- orthorhombic Sc2ZrNiIr2Al3 [No. 38]: r²SCAN Fermi-level DOS projected onto Sc 3d orbitals (per eV per Sc atom) 0.73, Fermi-level DOS projected onto Zr 4d orbitals (per eV per Zr atom) 0.92, Fermi-level DOS projected onto Ni 3d orbitals (per eV per Ni atom) 0.48, Fermi-level DOS projected onto Ir 5d orbitals (per eV per Ir atom) 0.44, Fermi-level DOS projected onto Al 3p orbitals (per eV per Al atom) 0.52